Calculated properties

formula & symmetry & case & method & surface energy per unit area [J/m²] \\
\hline
Sn$_2$Ge$_3$SeTe$_4$ & Cm & (010) slab, 8.5-Å-thick slab & DFT (PBEsol) & 0.29 \\